DFT results

According to DD-r²SCAN, Cu on Si's site in 3C-SiC in F-43m (net spin 2 μB at charge -1 and 1 μB at charge -2) (remark: the spin is unsure; such values missed their lab check) has an E(q = -1, Req of q = -2) − E(q = -1, Req of q = -1) of 0.27 eV, a Huang–Rhys S of the final charge state -1 after a vertical transition at the geometry of charge state -2 of 4.2, an effective vibrational energy ħΩ of the charge -1 state along the -1/-2 configuration coordinate of 54 meV, an E(q = -2, Req of q = -1) − E(q = -2, Req of q = -2) of 0.27 eV, a Huang–Rhys S of the final charge state -2 after a vertical transition at the geometry of charge state -1 of 4.2 and an effective vibrational energy ħΩ of the charge -2 state along the -1/-2 configuration coordinate of 55 meV.
At the r2SCAN level, a nearest-neighbor V_O–C_O pair in alpha-alumina (spin-polarized, total moment 0 μB at charge state +2 and 1 μB at charge state +1, not the lowest-energy structure but a metastable one at charge state +2) (remark: a lower electronic state was found; such values missed their lab check) shows an E(q = +2, Req of q = +1) − E(q = +2, Req of q = +2) of 1.22 eV and an E(q = +1, Req of q = +2) − E(q = +1, Req of q = +1) of 3.19 eV.
According to HISS, the Ag_Si defect in α-quartz silica (spin-polarized, total moment 1 μB at charge state -2 and 0 μB at charge state -3, not the lowest-energy structure but a metastable one at charge state -3) (remark: an unsure charge correction; such values missed their lab check) has an E(q = -2, Req of q = -3) − E(q = -2, Req of q = -2) of 2.02 eV and an E(q = -3, Req of q = -2) − E(q = -3, Req of q = -3) of 1.54 eV.
At the HISS level, Re on In's site in bixbyite In2O3 in Ia-3 (on the In site with 6 O neighbours at a mean 2.18 Å, net spin 2 μB at charge +2 and 3 μB at charge +1, in a metastable form at charge +2) (remark: such values missed their lab check) shows an E(q = +2, Req of q = +1) − E(q = +2, Req of q = +2) of 1.03 eV, a Huang–Rhys S of the final charge state +2 after a vertical transition at the geometry of charge state +1 of 20, an effective vibrational energy ħΩ of the charge +2 state along the +2/+1 configuration coordinate of 49 meV, an E(q = +1, Req of q = +2) − E(q = +1, Req of q = +1) of 1.07 eV, a Huang–Rhys S of the final charge state +1 after a vertical transition at the geometry of charge state +2 of 21 and an effective vibrational energy ħΩ of the charge +1 state along the +2/+1 configuration coordinate of 48 meV.
At the DD-r²SCAN level, the Hg_Sn defect in rutile tin dioxide in No. 136 (total spin moment of 2 μB in the 0 charge state and 1 μB in the -1 charge state) (remark: such values missed their lab check) shows an E(q = 0, Req of q = -1) − E(q = 0, Req of q = 0) of 0.78 eV, a Huang–Rhys S of the final charge state 0 after a vertical transition at the geometry of charge state -1 of 15, an effective vibrational energy ħΩ of the charge 0 state along the 0/-1 configuration coordinate of 42 meV, an E(q = -1, Req of q = 0) − E(q = -1, Req of q = -1) of 0.83 eV, a Huang–Rhys S of the final charge state -1 after a vertical transition at the geometry of charge state 0 of 17 and an effective vibrational energy ħΩ of the charge -1 state along the 0/-1 configuration coordinate of 42 meV.
At the HSE06 level, the Sr_Hf defect in o-hafnium oxide in No. 29 (total spin moment of 1 μB in the +1 charge state and 0 μB in the 0 charge state) (remark: the same atoms are lower as another defect; from an extrapolated curve; such values missed their lab check) shows an E(q = +1, Req of q = 0) − E(q = +1, Req of q = +1) of 1.14 eV and a Huang–Rhys S of the final charge state +1 after a vertical transition at the geometry of charge state 0 of 33.
At the HSE06 level, a nearest-neighbor V_Ga–Ca_Ga pair in β-gallium oxide in No. 12 (first Ga site 4-coordinate by O, mean 1.84 Å, second Ga site 4-coordinate by O, mean 1.84 Å, spin-only moments 4 μB (charge +2) and 3 μB (charge +1), charge +1 in a higher-lying local minimum) (remark: it has rearranged away from the named sites; one charge is never the lowest (negative U); the same atoms are lower as another defect; the spin is unsure; from an extrapolated curve; such values missed their lab check) shows an E(q = +2, Req of q = +1) − E(q = +2, Req of q = +2) of 1.22 eV and a Huang–Rhys S of the final charge state +2 after a vertical transition at the geometry of charge state +1 of 31.
At the r2SCAN level, a nearest-neighbor V_C–As_C pair in cubic C (carbon) in No. 227 (total spin moment of 2 μB in the +1 charge state and 1 μB in the 0 charge state) (remark: from an extrapolated curve; such values missed their lab check) shows an E(q = 0, Req of q = +1) − E(q = 0, Req of q = 0) of 0.05 eV and a Huang–Rhys S of the final charge state 0 after a vertical transition at the geometry of charge state +1 of 0.47.
According to r2SCAN, a nearest-neighbor V_N–Mg_Ga pair in GaN (gallium nitride) (total spin moment of 0 μB in the +2 charge state and 1 μB in the +1 charge state) (remark: one charge is never the lowest (negative U); such values missed their lab check) has an E(q = +2, Req of q = +1) − E(q = +2, Req of q = +2) of 0.74 eV, a Huang–Rhys S of the final charge state +2 after a vertical transition at the geometry of charge state +1 of 32, an effective vibrational energy ħΩ of the charge +2 state along the +2/+1 configuration coordinate of 20 meV, an E(q = +1, Req of q = +2) − E(q = +1, Req of q = +1) of 0.91 eV, a Huang–Rhys S of the final charge state +1 after a vertical transition at the geometry of charge state +2 of 36 and an effective vibrational energy ħΩ of the charge +1 state along the +2/+1 configuration coordinate of 22 meV.
According to HISS, the V_Ti defect in rutile titanium dioxide (spin-polarized, total moment 1 μB at charge state -1 and 0 μB at charge state -2, not the lowest-energy structure but a metastable one at charge state -2) (remark: one charge is never the lowest (negative U); depends on the cell's size; such values missed their lab check) has an E(q = -1, Req of q = -2) − E(q = -1, Req of q = -1) of 1.78 eV, a Huang–Rhys S of the final charge state -1 after a vertical transition at the geometry of charge state -2 of 43, an effective vibrational energy ħΩ of the charge -1 state along the -1/-2 configuration coordinate of 38 meV, an E(q = -2, Req of q = -1) − E(q = -2, Req of q = -2) of 1.73 eV, a Huang–Rhys S of the final charge state -2 after a vertical transition at the geometry of charge state -1 of 34 and an effective vibrational energy ħΩ of the charge -2 state along the -1/-2 configuration coordinate of 46 meV.
According to HISS, W on Ge's site in rutile GeO2 in P42/mnm (net spin 1 μB at charge +1 and 2 μB at charge 0) (remark: such values missed their lab check) has an E(q = +1, Req of q = 0) − E(q = +1, Req of q = +1) of 0.94 eV, a Huang–Rhys S of the final charge state +1 after a vertical transition at the geometry of charge state 0 of 11, an effective vibrational energy ħΩ of the charge +1 state along the +1/0 configuration coordinate of 82 meV, an E(q = 0, Req of q = +1) − E(q = 0, Req of q = 0) of 0.93 eV, a Huang–Rhys S of the final charge state 0 after a vertical transition at the geometry of charge state +1 of 11 and an effective vibrational energy ħΩ of the charge 0 state along the +1/0 configuration coordinate of 81 meV.
According to HISS, the Ag_Al defect in AlN (aluminum nitride) (total spin moment of 1 μB in the -1 charge state and 0 μB in the -2 charge state) (remark: such values missed their lab check) has an E(q = -1, Req of q = -2) − E(q = -1, Req of q = -1) of 0.75 eV, a Huang–Rhys S of the final charge state -1 after a vertical transition at the geometry of charge state -2 of 16, an effective vibrational energy ħΩ of the charge -1 state along the -1/-2 configuration coordinate of 40 meV, an E(q = -2, Req of q = -1) − E(q = -2, Req of q = -2) of 0.73 eV, a Huang–Rhys S of the final charge state -2 after a vertical transition at the geometry of charge state -1 of 16 and an effective vibrational energy ħΩ of the charge -2 state along the -1/-2 configuration coordinate of 37 meV.
At the r2SCAN level, Cr on Al's site in rhombohedral LaAlO3 in R-3c (net spin 1 μB at charge +2 and 2 μB at charge +1) (remark: such values missed their lab check) shows an E(q = +2, Req of q = +1) − E(q = +2, Req of q = +2) of 0.65 eV, a Huang–Rhys S of the final charge state +2 after a vertical transition at the geometry of charge state +1 of 13, an effective vibrational energy ħΩ of the charge +2 state along the +2/+1 configuration coordinate of 38 meV, an E(q = +1, Req of q = +2) − E(q = +1, Req of q = +1) of 0.76 eV, a Huang–Rhys S of the final charge state +1 after a vertical transition at the geometry of charge state +2 of 15 and an effective vibrational energy ħΩ of the charge +1 state along the +2/+1 configuration coordinate of 41 meV.
At the HISS level, a nearest-neighbor Zn_Si–Sn_Si pair in Si (silicon) (total spin moment of 0 μB in the 0 charge state and 1 μB in the -1 charge state) (remark: such values missed their lab check) shows an E(q = 0, Req of q = -1) − E(q = 0, Req of q = 0) of 0.13 eV, a Huang–Rhys S of the final charge state 0 after a vertical transition at the geometry of charge state -1 of 6.1, an effective vibrational energy ħΩ of the charge 0 state along the 0/-1 configuration coordinate of 21 meV, an E(q = -1, Req of q = 0) − E(q = -1, Req of q = -1) of 0.14 eV, a Huang–Rhys S of the final charge state -1 after a vertical transition at the geometry of charge state 0 of 6.1 and an effective vibrational energy ħΩ of the charge -1 state along the 0/-1 configuration coordinate of 23 meV.
At the HISS level, the C_O defect in MgO (magnesium oxide) (total spin moment of 1 μB in the +5 charge state and 0 μB in the +4 charge state) (remark: it has rearranged away from the named sites; one charge is never the lowest (negative U); an unsure charge correction; such values missed their lab check) shows an E(q = +5, Req of q = +4) − E(q = +5, Req of q = +5) of 1.85 eV, a Huang–Rhys S of the final charge state +5 after a vertical transition at the geometry of charge state +4 of 23, an effective vibrational energy ħΩ of the charge +5 state along the +5/+4 configuration coordinate of 78 meV, an E(q = +4, Req of q = +5) − E(q = +4, Req of q = +4) of 1.89 eV, a Huang–Rhys S of the final charge state +4 after a vertical transition at the geometry of charge state +5 of 23 and an effective vibrational energy ħΩ of the charge +4 state along the +5/+4 configuration coordinate of 81 meV.
According to HSE06, a nearest-neighbor Mg_Si–Hf_Si pair in beta-silicon nitride (total spin moment of 1 μB in the -1 charge state and 0 μB in the -2 charge state) (remark: such values missed their lab check) has an E(q = -1, Req of q = -2) − E(q = -1, Req of q = -1) of 0.75 eV, a Huang–Rhys S of the final charge state -1 after a vertical transition at the geometry of charge state -2 of 13, an effective vibrational energy ħΩ of the charge -1 state along the -1/-2 configuration coordinate of 47 meV, an E(q = -2, Req of q = -1) − E(q = -2, Req of q = -2) of 0.86 eV, a Huang–Rhys S of the final charge state -2 after a vertical transition at the geometry of charge state -1 of 14 and an effective vibrational energy ħΩ of the charge -2 state along the -1/-2 configuration coordinate of 52 meV.
According to HSE06, a nearest-neighbor V_Ga–Te_As pair in GaAs (gallium arsenide) (total spin moment of 2 μB in the 0 charge state and 1 μB in the -1 charge state) (remark: from an extrapolated curve; such values missed their lab check) has an E(q = 0, Req of q = -1) − E(q = 0, Req of q = 0) of 0.13 eV and a Huang–Rhys S of the final charge state 0 after a vertical transition at the geometry of charge state -1 of 12.
According to r2SCAN, Au on Zr's site in monoclinic ZrO2 in P21/c (net spin 0 μB at charge +1 and 1 μB at charge 0) (remark: one charge is never the lowest (negative U); from an extrapolated curve; such values missed their lab check) has an E(q = +1, Req of q = 0) − E(q = +1, Req of q = +1) of 4.65 eV.
At the r2SCAN level, the V_Sc defect in cubic scandium oxide (Sc site surrounded by 6 O atoms averaging 2.12 Å away, m_tot(q = -2) = 1 μB, m_tot(q = -3) = 0 μB) (remark: one charge is never the lowest (negative U); from an extrapolated curve; such values missed their lab check) shows an E(q = -2, Req of q = -3) − E(q = -2, Req of q = -2) of 0.68 eV and a Huang–Rhys S of the final charge state -2 after a vertical transition at the geometry of charge state -3 of 13.
At the HISS level, a vacancy of O next to a vacancy of Zr in HfZrO4 in Pc (on the O site with 1 Hf + 2 Zr neighbours at a mean 2.11 Å, net spin 0 μB at charge 0 and 1 μB at charge -1) (remark: one charge is never the lowest (negative U); from an extrapolated curve; such values missed their lab check) shows an E(q = 0, Req of q = -1) − E(q = 0, Req of q = 0) of 3.45 eV.
According to HSE06, a nearest-neighbor Li_i–V_Ge pair in Ge (germanium) (total spin moment of 1 μB in the -2 charge state and 0 μB in the -3 charge state) (remark: from an extrapolated curve; such values missed their lab check) has an E(q = -2, Req of q = -3) − E(q = -2, Req of q = -2) of 0.08 eV and a Huang–Rhys S of the final charge state -2 after a vertical transition at the geometry of charge state -3 of 7.4.